DFT results

## the reactant complex of the gas-phase reaction HfCpCl3 + Si(OH)(OSiH3)3 → Hf(OSi(OSiH3)3)CpCl2 + HCl, singlet; second reactant: a molecular model of a lone silanol; surface modeled: silica
ωB97X-D3(BJ) results
Hf–Cl distance (bond broken in the reaction): 2.44 Å
hafnium-chlorine bond order from Mayer analysis for the bond that the reaction breaks: 0.90
H–O distance (bond broken in the reaction): 0.97 Å
hydrogen-oxygen bond order from Mayer analysis for the bond that the reaction breaks: 0.86
Hf–O separation for the bond created by the reaction: 2.30 Å
Mayer bond order of the new Hf–O bond made by the reaction: 0.37

## CH$_3$F(ads) → CH$_3$(ads) + F(ads) on the Ir(211) surface
rev-vdW-DF2 results
C–F distance in the transition state, breaking bond: 2.02 Å
ν$_{imag}$ of the transition state (magnitude, slab frozen): 486 1/cm
net QTAIM charge on the adsorbate in the transition state: -0.21 e
change in forward activation energy on including zero-point energy: -0.10 eV

## wurtzite GaN alloyed with Zn and Zr at 16.7% and 16.7% of the cation sites, respectively, (0001) film, ε$_{xx}$ = ε$_{yy}$ = 0%, single SQS cell (Ga$_{32}$Zn$_8$Zr$_8$N$_{48}$), single ferroelectric domain
r²SCAN results
remark: the same calculation in r2SCAN+rVV10 missed its lab check
d$_{33}$,f along the film normal: 6.24 pm/V

## low-density amorphous InGaZnO$_4$ (5.53 g/cm³), Zn atom (bonded to 4 O at 1.92 to 2.22 Å), melt-quench model no. 2, without defects
LAK on r2SCAN geometries results
remark: such values missed their lab check; a learned potential made the glass
⁶⁷Zn C_Q: -26.5 MHz

## clean Si(001)-(2×1) with one Sn atom in the nearest equivalent top-layer site not bonded to the reaction site, reaction AsH3(g) → AsH2* + H* (dissociative adsorption) at the two atoms of one dimer (bare Si and bare Si), slab model with a 2.36 nm² lateral cell
HSE06-D3(BJ)//r2SCAN+rVV10 results
remark: not checked against measurements; the adsorbed state is at another site
reactant adsorption energy (negative if bound): -1.19 eV

## gas-phase reaction Sr(nacnac)2 → Sr(nacnac) + nacnac, nacnac: N,N'-dimethyl-2,4-pentanediiminato
a collision-limit estimate on PBE0-D3(BJ) results
remark: not checked against measurements
upper bound on log10(k∞/s⁻¹) at 200 °C: -21.1
upper bound on log10(k∞/s⁻¹) at 300 °C: -13.8
upper bound on log10(k∞/s⁻¹) at 400 °C: -8.7

## Be–Nb pair (neutral atoms, isolated), lowest-energy spin-unrestricted solution found
scalar-relativistic r2SCAN results
excess of α over β electrons at an interatomic distance of 0.35 Å: 3
excess of α over β electrons at an interatomic distance of 0.4 Å: 3
excess of α over β electrons at an interatomic distance of 0.45 Å: 1
excess of α over β electrons at an interatomic distance of 0.5 Å: 1
excess of α over β electrons at an interatomic distance of 0.6 Å: 1
excess of α over β electrons at an interatomic distance of 0.7 Å: 1

## TiCl$_4$ adsorbed on the clean m-HfO$_2$(001) surface, non-dissociative adsorption, θ = 0.95 nm⁻²
rev-vdW-DF2//r2SCAN+rVV10 results
remark: not checked against measurements; the surface is metastable, as it has a lower form; at best metastable, as a reacted form is lower in r2SCAN+rVV10
adsorption energy E$_{ads}$ (negative = exothermic): -2.40 eV

## ruthenium on the Ni sublattice at the Σ3 (112)[1-10] symmetric tilt grain boundary in NiAl with the CsCl structure, 1.24 solute atoms/nm²
LAK + Landauer transport results
remark: the same calculation in r2SCAN missed its lab check on pure metals' clean boundaries; may not be converged
RA_doped − RA_clean: 0.105 fΩ m²
resistance-area product: 0.411 fΩ m²
⟨R⟩, average electron reflection probability: 30.1 %
area-normalized Landauer conductance: 0.7312 ×10¹⁵ S/m²

## wurtzite ZnO, La atom occupying a Zn lattice site (LaZn), +1 charge state, 1 × 10²⁰ defects per cm³, excluding phonon scattering by free carriers
r2SCAN + T-matrix and Boltzmann transport results
remark: this method missed its lab check on dopants that give free carriers
avg. phonon-defect scattering rate (ΔM only, f = 1.5 THz): 2.0 ns⁻¹
avg. phonon-defect scattering rate (ΔM only, f = 2 THz): 13 ns⁻¹
avg. phonon-defect scattering rate (ΔM only, f = 3 THz): 27 ns⁻¹
avg. phonon-defect scattering rate (ΔM only, f = 4 THz): 20 ns⁻¹

## ML WSe$_2$, recoil ejection of Se from the surface, outward normal impulse on an outermost selenium atom bound to the surface via 3 tungsten neighbors, recoil energy 6.259 eV, one trajectory in a 1.51 nm² simulation cell at 0 K
r2SCAN molecular dynamics results
normal translational energy E$_n$ of Se at time 14.93 fs: 4.82 eV
normal translational energy E$_n$ of Se at time 32.44 fs: 2.79 eV
normal translational energy E$_n$ of Se at time 52.03 fs: 1.41 eV
normal translational energy E$_n$ of Se at time 86.06 fs: 0.68 eV
normal translational energy E$_n$ of Se at time 128.06 fs: 0.49 eV
normal translational energy E$_n$ of Se at time 176.06 fs: 0.37 eV

## BH$_3$(ads) → BH$_2$(ads) + H(ads) on the Ni(111) surface
RPBE//rev-vdW-DF2 results
transition-state energy relative to the adsorbed reactant: 0.20 eV
apparent activation energy relative to the gas-phase reactant: -1.45 eV

## aqueous half-reaction [CrO2F2(OH)]⁻ + H2O + 3 H⁺ + 3 e⁻ ⇌ [CrF2(OH)2(H2O)2]⁻
ωB97M-V/SMD//B3LYP-D4 with no outer waters results
remark: this method missed its lab check; the method's mean absolute error on like measurements is 0.49 V
E° vs SHE: 1.60 V

## bare (100) face of TiN, O atom (bonded to H and C, and to Ti of the surface; donating an H bond to O) of intact adsorbed hexafluoroacetylacetone (enol), surface coverage 0.86 nm⁻²
PBEsol ΔSCF on r2SCAN+rVV10 geometries results
remark: not checked against measurements; at best metastable, as a reacted form is lower
core-level O 1s binding-energy shift (relative to O bonded to H and C in gaseous Hhfac, after adding the adsorbate-free surface's work function): -4.11 eV

## H$_3$PO$_4$ attack on a SiF$_3$-OSi(OSiH$_3$)$_3$ cluster representing SiO$_2$ with Si–O bond rupture in aqueous medium, 3 additional explicit water molecules, 1 M etchant, associative pathway, not the lowest path found
ωB97M-V/C-PCM//B3LYP-D4 results
remark: this method missed its lab check
effective activation Gibbs energy at 25 °C (maximum rise above the lowest preceding minimum, reactants included): 61.3 kJ mol⁻¹

## a free-standing (101) film of 6 cation layers cut from anatase (I41/amd) TiO2, bare
HSE06 on r2SCAN+rVV10 geometries results
remark: not checked against measurements; the k-mesh can miss a band edge
ionisation energy I (mean of top and bottom faces): 8.42 eV
EA (average of both surfaces): 4.70 eV
calculated VBM–CBM gap (counting any surface states): 3.72 eV

## LiPdIn2 (space group Fm-3m)
RPBE results
remark: not checked against measurements
Drude plasma frequency squared, (ħω_p,D)²: 46.8 eV²

## bare Mo(110), reaction Mo(NMe2)4 → Mo(NMe2)3* + NMe2* (Mo(NMe2)4 = tetrakis(dimethylamido)molybdenum) at a full inhibitor layer of acetylacetone (enol) (bound by Hacac → C5H7O2* + ½ H2; 3.3 per nm²), less one molecule per cell,, 1.54 nm² cell, gas at 10 Pa
transition-state theory on optB88-vdW//r2SCAN+rVV10 results
remark: not checked against measurements; a structure isn't fully relaxed; from a constrained structure, not a true saddle; with estimated vibrations
log10[k(250 °C)/s⁻¹] for the adsorbed precursor state reacting: -7.8

## a single Co adatom on monolayer 1T-SnS2
HSE06+D3(BJ)//r2SCAN+rVV10 results
remark: the same calculation in r2SCAN+rVV10 missed its lab check on metal adatoms
energy of adsorption from the free atom (negative for stable adsorption): -2.999 eV

## W(110) without adsorbates, one impact of a neutral 25 eV F atom, perpendicular incidence, nominal impact point 0.1 Å from the topmost W, incidence axis 0.10 Å from W in the top layer and 1.48 Å from W 2.1 Å below that layer, T$_s$ = 0 K, depth zero at the host's topmost atom and increasing into the bulk
r2SCAN molecular dynamics results
remark: the pseudopotentials make the closest collision's repulsion too high; one trajectory, not a mean
instantaneous penetration depth of the projectile at 23.2 fs: -2.38 Å

## the reaction NbBr2* + H* → NbBr* + HBr* on Si-terminated NbSi2(10-12)
optB88-vdW//rev-vdW-DF2 results
remark: this method puts whole depositions too far uphill; the surface itself rearranges
ΔE$_{rxn}$ (species adsorbed separately): 1.71 eV

## bond-breaking step that turns adsorbed Al(C$_2$H$_5$)Cl into adsorbed Al(C$_2$H$_5$) plus chlorine adatom on Al/Rh-terminated RhAl(110)
RPBE//rev-vdW-DF2 results
transition-state energy relative to the adsorbed reactant: 0.12 eV

## AlN:Zn,O (rock salt, Zn cation fraction 2.08%, O anion fraction 2.08%), fully relaxed, single Al$_{47}$ZnN$_{47}$O SQS
r2SCAN+rVV10 results
effective number of nearest neighbors of O: 5.7
average first-shell bond length of O: 2.061 Å

## silicon (110) surface, fully hydrogen-terminated with one H per top Si atom, after adsorbing 1.6 HF per nm², periodic surface cell, 1.25 nm² in area
r2SCAN+rVV10 results
remark: a rebuilt layer, which a real surface needn't reach
q_F from Bader charge analysis, averaged over added F with 1 Si in the first coordination shell: -0.87 e
mean F-Si bond length for added F bonded to 1 Si: 1.593 Å